First-principles data

HfSn2PtS8 (C2/m)
functional: r2SCAN
remark: without LO-TO splitting
ω_max(Γ): 341 cm⁻¹

CaRuPdIn (F-43m)
functional: HISS+SOC
remark: without LO-TO splitting
ω_max(Γ): 241 cm⁻¹